hydroxylated monoclinic HfO2(-111), with 2.3 terminal OH and 2.3 bridging OH per nm², surface Hf atom (bonded to 6 O, and to O of the adsorbate; 1.6 Å below the adsorbate-free surface's top heavy atom; one of 2 alike) beside the adsorbed product of the step O-H* + Ti(OiPr)4 → O-Ti(OiPr)3* + iPrOH, coverage 0.76 per nm²
functional: PBEsol ΔSCF on r2SCAN+rVV10 geometries
remark: its lab check passed, but had no case like this; its calibration, in a metal, may not carry over; the product may have lower forms; less sure for a transition metal in a compound
E_B(Hf 4f7/2) (adsorbate-free surface E_vac = 0, calibrated to one experimental line): 21.07 eV

amorphous SiO₂ with 4.1 OH groups/nm², Hf atom (in C3H8HfN; bonded to N, and to 4 O of the surface) of the adsorbed product of the step O-H* + (O)2Hf(NEtMe)2* → (O)3Hf(NEtMe)* + HNEtMe (earlier: Hf(NEtMe)4 binds at O-H and loses NEtMe as HNEtMe, then the grafted group loses NEtMe as HNEtMe to another O-H), adsorption density 0.69 nm⁻²
functional: HSE06 ΔSCF on r2SCAN+rVV10 geometries
remark: its lab check passed, but had no case like this; one small patch, and a learned potential made the glass; the surface is metastable, as it has a lower form; its calibration, in a metal, may not carry over; the product may have lower forms; less sure for a transition metal in a compound
E_B(Hf 4f7/2) (adsorbate-free surface E_vac = 0, calibrated to one experimental line): 22.47 eV